NiPtRuSi6 in P3m1 | PET-OMat-S (machine-learned potential) | arithmetic mean of the Voigt and Reuss shear moduli 32.36 GPa | Hill-averaged Young's modulus 90.45 GPa | elastic stiffness coefficient c11 188.2 GPa | elastic stiffness coefficient c12 116.6 GPa | elastic stiffness coefficient c13 129.2 GPa | elastic stiffness coefficient c33 200.2 GPa
Sc2GaN3 in I4/mmm | PBE | arithmetic mean of the Voigt and Reuss shear moduli 133.8 GPa | Hill-averaged Young's modulus 326.2 GPa | elastic stiffness coefficient c11 391.1 GPa | elastic stiffness coefficient c12 54.35 GPa | elastic stiffness coefficient c13 130.8 GPa
MoW4N5 in P-6m2 | PET-MAD-S 1.6 (machine-learned potential) | arithmetic mean of the Voigt and Reuss shear moduli 125.5 GPa | Hill-averaged Young's modulus 334.4 GPa | elastic stiffness coefficient c11 528.6 GPa | elastic stiffness coefficient c12 203.4 GPa | elastic stiffness coefficient c13 234.1 GPa | elastic stiffness coefficient c33 608.7 GPa
TiCo6Si6 in P6/mmm | SevenNet-l3i5 (machine-learned potential) | arithmetic mean of the Voigt and Reuss shear moduli 88.44 GPa | Hill-averaged Young's modulus 233.0 GPa | elastic stiffness coefficient c11 289.0 GPa | elastic stiffness coefficient c12 130.2 GPa | elastic stiffness coefficient c13 160.0 GPa | elastic stiffness coefficient c33 510.8 GPa
MoO3-II in P21/m | rVV10 | arithmetic mean of the Voigt and Reuss shear moduli 43.20 GPa | Hill-averaged Young's modulus 103.3 GPa | ΔE (vs. Pnma phase) -0.04 meV atom⁻¹ | Poisson's ratio ν_H in the Hill approximation 0.195
Zn3STe2 in P3m1 | PET-OMAD-S+D3(BJ) (machine-learned potential) | arithmetic mean of the Voigt and Reuss shear moduli 25.64 GPa | Hill-averaged Young's modulus 67.36 GPa | elastic stiffness coefficient c11 100.5 GPa | elastic stiffness coefficient c12 41.47 GPa | elastic stiffness coefficient c13 36.59 GPa | elastic stiffness coefficient c33 111.8 GPa
rock-salt InN in Fm-3m | PBE | arithmetic mean of the Voigt and Reuss shear moduli 95.23 GPa | Hill-averaged Young's modulus 238.2 GPa | elastic stiffness coefficient c11 251.9 GPa | elastic stiffness coefficient c12 113.2 GPa | elastic stiffness coefficient c44 117.8 GPa | Poisson's ratio ν_H in the Hill approximation 0.251
HfZrN2 in Cm | SevenNet-l3i5 (machine-learned potential) | arithmetic mean of the Voigt and Reuss shear moduli 122.8 GPa | Hill-averaged Young's modulus 317.1 GPa | highest zone-center phonon frequency of the computed cell 502.4 1/cm | total energy with respect to the C2/m configuration with 50% unlike-atom pairs -0.454 meV atom⁻¹ | Poisson's ratio ν_H in the Hill approximation 0.291 | polycrystalline P-wave velocity 6.349 km s⁻¹